Formula & Case & Theory & Remark & Result \\
\hline
molecular O2 at an interstitial site in a-Ga-Zn-O (Ga:Zn atomic ratio 5:1) & site next to a void, relaxing at q = 0 to triplet O2 with no O–metal bonds & DD-PBE0 & a learned potential made the glass; not checked against measurements, and a related check on crystals missed; one site in one model & trap depth Ec − Et (0/2−) 1.60 eV; trap depth Ec − Et (0/−) 1.81 eV; trap depth Ec − Et (−/2−) 1.39 eV \\
low-density a-InGaZnO4 (ρ = 5.53 g/cm³) & O atom (bonded to 1 Ga and 2 Zn; 2.73 Å from the defect) at interstitial H (charge -1; as H on metal; nearest metals Zn at 1.7 Å, Zn at 1.7 Å, Ga at 3.3 Å, Zn at 3.5 Å and In at 3.7 Å) & LAK on r²SCAN geometries & such values missed their lab check; a learned potential made the glass; usually not the lowest form at this charge & ¹⁷O quadrupolar coupling constant C_Q 5.32 MHz \\